First-principles data

With HSE06 with r²SCAN's spin-orbit shift, we obtain for PtTe2 on MoTeSe a theoretical E<sub>g</sub>(MoTeSe) of 1.59 eV and a theoretical E<sub>g</sub>(PtTe<sub>2</sub>) of 0.646 eV.
Calculations on Fd-3m MgAl2O4(100) on I4/mmm Ba2ZnN2(001) with r²SCAN+rVV10 with HSE06 band edges yield a valence band offset (MgAl<sub>2</sub>O<sub>4</sub> relative to Ba<sub>2</sub>ZnN<sub>2</sub>) of -4.39 eV and a conduction band offset (MgAl<sub>2</sub>O<sub>4</sub> relative to Ba<sub>2</sub>ZnN<sub>2</sub>) of 1.70 eV.
With r²SCAN+rVV10, we obtain for a rutile-type IrO<sub>2</sub> (110)/fcc Cu (111) junction, lattice match 3 a work per unit area to separate the interface into two free surfaces of 2.33 J/m^2, a shortest nearest-neighbor distance across the interface of 1.87 Å and a ΔΦ (IrO<sub>2</sub> relative to Cu) of 1.14 eV.
Calculations on the orthorhombic Cu<sub>2</sub>ZnSiS<sub>4</sub> (010)/orthorhombic Sr<sub>3</sub>As<sub>4</sub> (010) heterojunction with r²SCAN+rVV10 with HSE06 band edges yield a valence band offset (Cu<sub>2</sub>ZnSiS<sub>4</sub> relative to Sr<sub>3</sub>As<sub>4</sub>) of -1.24 eV and a conduction band offset (Cu<sub>2</sub>ZnSiS<sub>4</sub> relative to Sr<sub>3</sub>As<sub>4</sub>) of 0.330 eV.
Calculations on a tetragonal Zn<sub>3</sub>P<sub>2</sub> (100)/tetragonal SnO<sub>2</sub> (100) junction with r²SCAN+rVV10 yield a work per unit area to separate the interface into two free surfaces of 1.03 J/m^2, a shortest nearest-neighbor distance across the interface of 1.67 Å and an interfacial dipole energy of -1.12 eV.
Calculations on a film of trigonal Ta<sub>2</sub>C (01-11) on cubic ZnSe (110) with r²SCAN+rVV10 with HSE06 band edges (remark: this method failed a lab check: a barrier's change between two metals on one substrate) yield an E<sub>c</sub> − E<sub>F</sub> at the interface of 0.108 eV and an E<sub>F</sub> − E<sub>v</sub> at the interface of 2.23 eV.
Calculations on GaSb/In0.625Al0.25Ga0.125As0.6875Sb0.3125 on GaSb(001) with HSE06 + spin-orbit coupling yield a conduction band offset (In<sub>0.625</sub>Al<sub>0.25</sub>Ga<sub>0.125</sub>As<sub>0.6875</sub>Sb<sub>0.3125</sub> relative to GaSb) of -0.477 eV, a valence band offset (GaSb relative to In<sub>0.625</sub>Al<sub>0.25</sub>Ga<sub>0.125</sub>As<sub>0.6875</sub>Sb<sub>0.3125</sub>) of 0.412 eV, a theoretical E<sub>g</sub>(GaSb) of 0.589 eV and a theoretical E<sub>g</sub>(In<sub>0.625</sub>Al<sub>0.25</sub>Ga<sub>0.125</sub>As<sub>0.6875</sub>Sb<sub>0.3125</sub>) of 0.525 eV.
With r²SCAN+rVV10 with HSE06 band edges, we obtain for the cubic LaP (100)/cubic Ge (100) heterojunction a valence band offset (LaP relative to Ge) of -0.838 eV and a conduction band offset (LaP relative to Ge) of -1.43 eV.
Calculations on the hexagonal GaS (0001)/cubic ZrO<sub>2</sub> (111) heterojunction with r²SCAN+rVV10 with HSE06 band edges yield a valence band offset (GaS relative to ZrO<sub>2</sub>) of 1.13 eV and a conduction band offset (GaS relative to ZrO<sub>2</sub>) of -1.59 eV.
With r²SCAN+rVV10, we obtain for R3m GeTe(11-20) on I-42d CuGaS2(110) a work per unit area to separate the interface into two free surfaces of 0.413 J/m^2, a shortest nearest-neighbor distance across the interface of 2.48 Å and an interfacial dipole energy of -0.504 eV.
Calculations on orthorhombic Pt<sub>3</sub>Si with r²SCAN+rVV10 yield a r2SCAN+rVV10 work of adhesion W<sub>ad</sub> with Cu(111) of 3.30 J/m^2, a Cu(111) interface energy σ<sub>int</sub> from r2SCAN+rVV10 of 0.44 J/m^2 and a ratio of work of adhesion to work of cohesion for the interface with Cu(111) (DFT, r2SCAN+rVV10) of 0.886.
Calculations on In0.1875Al0.8125As0.0625P0.9375/In0.5625Al0.375Ga0.0625P on In0.1875Al0.8125As0.0625P0.9375(001) with HSE06 + spin-orbit coupling yield a conduction band offset (In<sub>0.5625</sub>Al<sub>0.375</sub>Ga<sub>0.0625</sub>P relative to In<sub>0.1875</sub>Al<sub>0.8125</sub>As<sub>0.0625</sub>P<sub>0.9375</sub>) of 0.204 eV, a valence band offset (In<sub>0.1875</sub>Al<sub>0.8125</sub>As<sub>0.0625</sub>P<sub>0.9375</sub> relative to In<sub>0.5625</sub>Al<sub>0.375</sub>Ga<sub>0.0625</sub>P) of -0.293 eV, a theoretical E<sub>g</sub>(In<sub>0.1875</sub>Al<sub>0.8125</sub>As<sub>0.0625</sub>P<sub>0.9375</sub>) of 2.16 eV and a theoretical E<sub>g</sub>(In<sub>0.5625</sub>Al<sub>0.375</sub>Ga<sub>0.0625</sub>P) of 2.07 eV.
Calculations on P63/mmc C(0001) on Fm-3m Cs2PbCl6(111) with r²SCAN+rVV10 yield a shortest nearest-neighbor distance across the interface of 3.45 Å and an interfacial dipole energy of -1.30 eV.
Calculations on the orthorhombic SrBi<sub>2</sub>Ta<sub>2</sub>O<sub>9</sub> (100)/cubic VFeSb (100) heterojunction with r²SCAN+rVV10 with HSE06 band edges yield a valence band offset (SrBi<sub>2</sub>Ta<sub>2</sub>O<sub>9</sub> relative to VFeSb) of -2.48 eV and a conduction band offset (SrBi<sub>2</sub>Ta<sub>2</sub>O<sub>9</sub> relative to VFeSb) of -0.185 eV.
With r²SCAN+rVV10, we obtain for a hexagonal NiAs (10-10)/monoclinic As<sub>2</sub>Te<sub>3</sub> (001) junction a shortest nearest-neighbor distance across the interface of 2.29 Å and an interfacial dipole energy of 0.518 eV.
With a dielectric-dependent hybrid + spin-orbit coupling, we obtain for the β-Al<sub>0.75</sub>Ga<sub>1.25</sub>O<sub>3</sub>–β-Al<sub>0.5</sub>Ga<sub>1.5</sub>O<sub>3</sub> heterointerface on β-Al<sub>0.75</sub>Ga<sub>1.25</sub>O<sub>3</sub>(001) a conduction band offset (β-Al<sub>0.5</sub>Ga<sub>1.5</sub>O<sub>3</sub> relative to β-Al<sub>0.75</sub>Ga<sub>1.25</sub>O<sub>3</sub>) of -0.237 eV, a theoretical E<sub>g</sub>(β-Al<sub>0.75</sub>Ga<sub>1.25</sub>O<sub>3</sub>) of 5.94 eV and a theoretical E<sub>g</sub>(β-Al<sub>0.5</sub>Ga<sub>1.5</sub>O<sub>3</sub>) of 5.61 eV.
Calculations on P-3m1 La2O2Se(01-11) on I-42d CuGaS2(101) with r²SCAN+rVV10 yield a work per unit area to separate the interface into two free surfaces of 0.568 J/m^2, a shortest nearest-neighbor distance across the interface of 1.95 Å and an interfacial dipole energy of -0.750 eV.
With r²SCAN+rVV10, we obtain for a hexagonal Mg (10-11)/cubic Sc<sub>4</sub>C<sub>3</sub> (110) junction a shortest nearest-neighbor distance across the interface of 2.23 Å.
With r²SCAN+rVV10, we obtain for a cubic SrZrO<sub>3</sub> (100)/zircon-type ZrSiO<sub>4</sub> (110) junction a work per unit area to separate the interface into two free surfaces of 1.50 J/m^2, a shortest nearest-neighbor distance across the interface of 2.08 Å and an interfacial dipole energy of -1.79 eV.
With r²SCAN+rVV10, we obtain for a hexagonal Mg (10-11)/orthorhombic YF<sub>3</sub> (010) junction a shortest nearest-neighbor distance across the interface of 2.06 Å and an interfacial dipole energy of 0.954 eV.
With r²SCAN+rVV10, we obtain for a 4H SiC (11-20)/monoclinic TaON (100) junction a work per unit area to separate the interface into two free surfaces of 3.71 J/m^2, a shortest nearest-neighbor distance across the interface of 1.65 Å and an interfacial dipole energy of -0.220 eV.
Calculations on the trigonal Te (10-10)/cubic Y<sub>2</sub>O<sub>3</sub> (110) heterojunction with r²SCAN+rVV10 with HSE06 band edges yield a valence band offset (Te relative to Y<sub>2</sub>O<sub>3</sub>) of 2.40 eV and a conduction band offset (Te relative to Y<sub>2</sub>O<sub>3</sub>) of -2.87 eV.
With r²SCAN+rVV10 with HSE06 band edges, we obtain for the h-YInO<sub>3</sub> (10-10)/B3 BeTe (100) heterojunction, lattice match 2 a valence band offset (YInO<sub>3</sub> relative to BeTe) of -2.82 eV and a conduction band offset (YInO<sub>3</sub> relative to BeTe) of -1.63 eV.
With r²SCAN+rVV10, we obtain for a body-centered cubic Ta (100)/t-ZrO<sub>2</sub> (001) junction a shortest nearest-neighbor distance across the interface of 1.99 Å and an interfacial dipole energy of -0.351 eV.
Calculations on a Ti (0001) contact to single-layer α-In<sub>2</sub>Se<sub>3</sub> (octahedral In down) with r²SCAN+rVV10 (remark: the sheet didn't stay whole) yield an energy per unit area to separate the interface into unrelaxed slabs of 6.19 J/m^2, a vertical separation d<sub>z</sub> at the interface of 1.86 Å, a contact work function of 4.58 eV and a shift of the vacuum level caused by the 2D overlayer of 0.199 eV.
With HSE06 + spin-orbit coupling, we obtain for the GaN–In<sub>0.25</sub>Al<sub>0.625</sub>Ga<sub>0.125</sub>N heterointerface on GaN(10−10) a theoretical E<sub>g</sub>(GaN) of 3.22 eV and a theoretical E<sub>g</sub>(In<sub>0.25</sub>Al<sub>0.625</sub>Ga<sub>0.125</sub>N) of 3.35 eV.
Calculations on the NiSi<sub>2</sub>/CdSe (10-10) interface with r²SCAN yield an interface energy of 0.991 J/m^2.
Calculations on the GaN–Si<sub>0.9</sub>Al<sub>0.1</sub>O<sub>1.95</sub> interface with r²SCAN with hybrid band edges (remark: a learned potential made the glass) yield a hole injection barrier of 1.80 eV.
With r²SCAN+rVV10, we obtain for a cubic ZnSe (110)/orthorhombic Sb<sub>2</sub>Se<sub>3</sub> (101) junction, lattice match 2 a work per unit area to separate the interface into two free surfaces of 0.262 J/m^2, a shortest nearest-neighbor distance across the interface of 2.63 Å and an interfacial dipole energy of 0.531 eV.
With a learned potential, on a structure that it relaxed and DFT didn't, we obtain for spinel zinc gallium oxide in Fd-3m (partner: Ni(111)) an adhesion work with the nickel (111) surface predicted by a machine-learned interatomic potential on its own optimized geometry, without DFT optimization of 1.27 J/m^2, a wetting ratio with Ni(111) from a machine-learned potential (structure relaxed with that potential, not with DFT) of 0.27 and an interface energy with Ni(111) from a machine-learned potential (structure relaxed with that potential, not DFT) of 2.67 J/m^2.
Calculations on the orthorhombic MgTi<sub>2</sub>O<sub>5</sub> (110)/rhombohedral Al<sub>2</sub>O<sub>3</sub> (01-12) heterojunction with r²SCAN+rVV10 with HSE06 band edges yield a valence band offset (MgTi<sub>2</sub>O<sub>5</sub> relative to Al<sub>2</sub>O<sub>3</sub>) of -0.0202 eV and a conduction band offset (MgTi<sub>2</sub>O<sub>5</sub> relative to Al<sub>2</sub>O<sub>3</sub>) of -3.77 eV.
Calculations on the orthorhombic Ba<sub>2</sub>In<sub>2</sub>O<sub>5</sub> (100)/cubic InAs (100) heterojunction with r²SCAN+rVV10 with HSE06 band edges yield a valence band offset (Ba<sub>2</sub>In<sub>2</sub>O<sub>5</sub> relative to InAs) of -0.606 eV and a conduction band offset (Ba<sub>2</sub>In<sub>2</sub>O<sub>5</sub> relative to InAs) of 1.28 eV.